DFT results

H2 adsorbed on Si-precovered Ir(111) with 16.5 Si atoms per nm², 1.03 nm² cell
functional: rev-vdW-DF2
remark: the surface itself rearranges; the layer has a lower arrangement that the search missed; the layer is metastable
H–H bond length in the adsorbate: 0.75 angstrom

H2 adsorbed on Si-terminated PtSi(011) (axes b < a < c)
functional: rev-vdW-DF2
H–H bond length in the adsorbate: 0.75 angstrom

H2 adsorbed on an aluminum-terminated RuAl(100) slab precovered with 14.9 fluorine atoms per nm², 1.07 nm² cell
functional: rev-vdW-DF2
remark: the surface itself rearranges
H–H bond length in the adsorbate: 0.75 angstrom

surface-bound H2 on silicon-terminated C54-TiSi2(111)
functional: rev-vdW-DF2
H–H bond length in the adsorbate: 0.75 angstrom

H2 adsorbed on Al/Ni-terminated NiAl(110) precovered with 12.8 Al per nm², 0.94 nm² cell
functional: rev-vdW-DF2
H–H bond length in the adsorbate: 0.75 angstrom

adsorbed H2 on Al-terminated θ-CuAl2(001)
functional: rev-vdW-DF2
H–H bond length in the adsorbate: 0.75 angstrom

H2(ads) on Al3Ta(110) with Al termination
functional: rev-vdW-DF2
H–H bond length in the adsorbate: 0.75 angstrom

H2 adsorbed on Si-terminated tetragonal MoSi2(112) precovered with 3.2 CH per nm², 1.24 nm² cell
functional: rev-vdW-DF2
H–H bond length in the adsorbate: 0.75 angstrom